1. ordered HfS1.75Se0.25 (P3m1): revPBE (remark: doubtful: it includes the strain energy of another functional's geometry) ΔEf -1.45 eV per atom
2. cubic perovskite CdTiO3 (Pm-3m): DFT (r2SCAN) ΔEf -2.38 eV per atom; vs observed: CdTiO3 (α): formation enthalpy = -294.42 kcal/mol (298 K)
3. FeMnB2 (I-4m2): MACE-MPA-0 (machine-learned potential) ΔEf -0.46 eV per atom
4. ordered GaTe0.375Se0.375S0.25 (P3m1): r2SCAN+D4 (remark: doubtful: it includes the strain energy of another functional's geometry) ΔEf -0.56 eV per atom
5. VIr2NbO8 (Pm): DFT (r2SCAN) (remark: doubtful: it includes the strain energy of another functional's geometry) ΔEf -1.88 eV per atom
6. Ge3S2Se4 (P-3m1): r2SCAN+D3(BJ) ΔEf -0.22 eV per atom
7. Lu3ZrS4 (Pm-3m): DFT (LDA) (remark: doubtful: it includes the strain energy of another functional's geometry) ΔEf -1.95 eV per atom
8. ReMo3Se8 (Imm2): LAK (remark: doubtful: it includes the strain energy of another functional's geometry) ΔEf -0.50 eV per atom
9. GeSi2C3 (P3m1): DFT-PBEsol (remark: doubtful: it includes the strain energy of another functional's geometry) ΔEf -0.04 eV per atom
10. HfVMoSi6 (P2): DFT-PBE ΔEf -0.45 eV per atom
11. ordered Mg0.25Zn0.75S (Pm): DFT (r2SCAN) ΔEf -1.14 eV per atom
12. Co2PdSi6 (P-3m1): PET-OMat-S (machine-learned potential) ΔEf -0.38 eV per atom
13. LiSc (P4mm): r2SCAN+D3(BJ) ΔEf 0.12 eV per atom
14. ZrW2TaSi8 (C222): r2SCAN+rVV10 (remark: doubtful: it includes the strain energy of another functional's geometry) ΔEf -0.32 eV per atom
15. ordered InP0.8As0.2 (R3m): SevenNet-l3i5+D3(BJ) (machine-learned potential) ΔEf -0.17 eV per atom
16. ordered MoS1.5Se0.5, freestanding sheet: PET-MAD-S 1.6 (machine-learned potential) ΔEf -0.93 eV per atom
17. Cs3NiF6 (P-1): PBE+U ΔEf -2.63 eV per atom
18. ordered Cd0.5Zn0.5Te (R3m): DFT-PBEsol ΔEf -0.37 eV per atom
19. K2ReCl3Br3 (R3m): DFT (r2SCAN) (remark: doubtful: it includes the strain energy of another functional's geometry) ΔEf -1.42 eV per atom
20. NbAlCoNi (Pmmm): PET-OMat-S (machine-learned potential) ΔEf -0.28 eV per atom
21. Ca3Ru2O7 (I4/mmm): MACE-MPA-0 (machine-learned potential) ΔEf -2.05 eV per atom
22. ScLa2AlO6 (R3): SevenNet-l3i5 (machine-learned potential) ΔEf -3.19 eV per atom
23. Mg2CdZnO4 (C2/m): MACE-MPA-0 (machine-learned potential) ΔEf -1.99 eV per atom
24. CrVP2 (Imm2): DFT-PBE ΔEf -0.66 eV per atom